DFT results

Formula	Theory	Remark	Thermodynamic threshold energy at 0 K [eV]
gas-phase dissociative electron attachment e⁻ + SiCl(NHMe) → Si(NHMe)⁻ + Cl	B2GP-PLYP-D3(BJ)//ωB97X-D3(BJ)	not checked against measurements; a ground state's spin is unsure	4.48